First-principles data

triclinic YLi2S3 in P-1, triclinic; DFT-r2SCAN; volumetric mass density 2.78 g/cm³; cohesive energy 4.39 eV/atom
Ta3SiC in Pnma; DFT-r2SCAN; volumetric mass density 13.58 g/cm³; signed distance to the hull of all other phases (positive above) 72 meV atom⁻¹; cohesive energy 7.85 eV/atom; electronic DOS g(EF) 0.33 per eV per atom
monoclinic Re2La3O10 in C2/m, monoclinic; DFT-r2SCAN; volumetric mass density 7.88 g/cm³; signed distance to the hull of all other phases (positive above) -28 meV atom⁻¹; cohesive energy 6.51 eV/atom
rhombohedral Co4MgSc5 in R-3m, rhombohedral; DFT-r2SCAN; volumetric mass density 4.74 g/cm³; signed distance to the hull of all other phases (positive above) 76 meV atom⁻¹; cohesive energy 4.26 eV/atom; electronic DOS g(EF) 0.61 per eV per atom
cubic CuFe3 in Pm-3m, cubic; DFT-r2SCAN; volumetric mass density 8.08 g/cm³; signed distance to the hull of all other phases (positive above) 119 meV atom⁻¹; cohesive energy 4.35 eV/atom; electronic DOS g(EF) 1.00 per eV per atom
tetragonal PtScSr in P4/nmm, tetragonal; r²SCAN+rVV10; volumetric mass density 6.80 g/cm³; signed distance to the hull of all other phases (positive above) 15 meV atom⁻¹; cohesive energy 4.93 eV/atom; electronic DOS g(EF) 1.02 per eV per atom
antiperovskite InTi3N; DFT-r2SCAN; volumetric mass density 6.13 g/cm³; signed distance to the hull of all other phases (positive above) 28 meV atom⁻¹; cohesive energy 5.22 eV/atom; electronic DOS g(EF) 0.43 per eV per atom; vs observed: density = 6.15 g/cm³ (cubic, X-ray density)
tellurobismuthite (bismuth telluride); r²SCAN+rVV10; volumetric mass density 7.56 g/cm³; signed distance to the hull of all other phases (positive above) -64 meV atom⁻¹; cohesive energy 2.77 eV/atom; vs observed: density = 7.5 g/cm³ (solid at its melting point), cohesive energy = 2.34 eV per atom (heats of formation)